Q: What does r²SCAN give for the (0001) surface of A-type Y2O3 (P-3m1) (5.8 Å film)?
A: The ionization energy is 6.67 eV.